Computed values

cubic CuInZr (F-43m)
functional: HSEsol
lowest zone-center optical phonon frequency (negative if imaginary): 180.6 cm^-1

rhombohedral LaSTeTl (R3m)
functional: DFT (r2SCAN)
computed bandgap energy: 1.84 eV

tetragonal AuK5O2Te (P4/mmm)
functional: DFT (PBEsol)
elastic tensor component C13: 14.78 GPa
elastic tensor component C33: 59.36 GPa
elastic tensor component C44: 7.88 GPa
Hill-averaged Poisson ratio: 0.293
polycrystalline longitudinal sound velocity: 3.395 km s⁻¹
speed of sound (shear waves, polycrystal): 1.835 km s⁻¹

Cd5S3Te2 (I-4m2), -2.25% uniaxial strain along [001]
functional: hybrid DFT (HSE06)
unit cell dimension a: 4.413 Å
cell length c: 29.75 Å
calculated density: 5.237 g/cm3
⟨dNN⟩: 2.643 Å
shortest S nearest-neighbour distance: 2.570 Å
distance from S to its farthest first-shell neighbor: 2.584 Å